Calculated properties

RPBE predicts that vacancy-mediated diffusion of substitutional S paired with a vacancy on the Al sublattice along the Σ3 (112)[1-10] symmetric tilt boundary of CsCl-type RuAl (remark: not checked against measurements; the defect's lowest form includes an antisite, and might come apart; not relaxed in its magnetic state) has a segregation energy from the same defect in bulk RuAl (negative if bound) of -0.48 eV.